DFT results

* AlCo2CuO4 (C2/m, monoclinic): PET-OMAD-S (machine-learned potential) Voigt–Reuss–Hill shear modulus 79.95 GPa, aggregate Young's modulus Y (VRH) 210.2 GPa, polycrystalline Poisson's ratio ν (Hill average) 0.314, longitudinal acoustic velocity (polycrystalline average) 7.148 km/s, polycrystalline shear wave velocity 3.720 km/s, Debye temperature (elastic) 579.4 K
* N2RuSr (P4/nmm, tetragonal), lattice fixed to that of SrSnN2: PBEsol density of states within about 0.2 eV of the Fermi energy 0.736 states/eV per atom
* InN2Y (P4/nmm, tetragonal): PBE (remark: doubtful) ε(0) 70
* Cu2MgO4Si (P-3m1, trigonal), at a pressure of 3 GPa: PBE (remark: doubtful) density of states within about 0.2 eV of the Fermi energy 0.323 states/eV per atom
* Bi3O6Sc (R3, rhombohedral): MACE-MPA-0+D3(BJ) (machine-learned potential) (remark: without LO-TO splitting) ω_max(Γ) 552 1/cm
* HfSi4Ti2V (Pmm2, orthorhombic): PBE density of states within about 0.2 eV of the Fermi energy 0.551 states/eV per atom
* AuBiSe2 (R-3m): PET-OMat-S (machine-learned potential) elastic stiffness c11 77.71 GPa, elastic stiffness c12 72.14 GPa, elastic stiffness c13 51.87 GPa, elastic stiffness c33 72.25 GPa, elastic stiffness c44 -14.29 GPa
* Co6Ge3Si3Ti (P-6m2, hexagonal): PBEsol volume per atom 12 Å^3/atom
* tantalum disulfide, two-dimensional structure, biaxially strained in plane by +4%: WC (remark: doubtful) E_strained − E_unstrained 35.39 meV per atom
* CN4Ta5 (R-3m, rhombohedral): PBEsol unit-cell edge length a 3.112 Å, c-axis lattice parameter 37.98 Å, ρ 15.21 g/cm³, average distance from each atom to its closest neighbor 2.183 Å, minimum first-shell distance around Ta 2.169 Å, largest Ta–ligand distance in the first coordination shell 2.254 Å
* C3NTi4 (R-3m, rhombohedral), -2.25% (0001) biaxial strain: PBEsol calculated band gap E_g 0.0 eV
* 27R-silicon carbide: LDA (remark: doubtful: it includes the strain energy of another functional's geometry) E_form -0.3 eV per atom; vs observed: SiC (phase not stated): formation enthalpy -65.3 kJ/mol (298 K)